DFT results

Formula  Case  Method  Remark  lg(r_net / s⁻¹) per site, competing pathways excluded, T = 150 °C  lg(r_net / s⁻¹) per site, competing pathways excluded, T = 250 °C  lg(r_net / s⁻¹) per site, competing pathways excluded, T = 350 °C
hydroxylated m-HfO2(-111) (2.3 terminal OH/nm², 2.3 bridging OH/nm²)  reaction [C4H9S]* + HfCl4 → Cl* + [C4H9S]HfCl3* at a full inhibitor layer of butanethiol (bound by BuSH + OH* → C4H9S* + H2O; 3.8 per nm²), surface cell area 1.31 nm², p = 10 Pa  transition-state theory on HSE06-D3(BJ)//r2SCAN+rVV10  not checked against measurements; from a constrained structure, not a true saddle; in the adsorbed product the ligand only bridges to the surface; the product can fall back, so it assumes a further step that takes 1 s; the top may be a constrained point on the way into the layer; the top of the way in, as none of the reaction's own was located; with estimated vibrations  3.5  3.2  1.9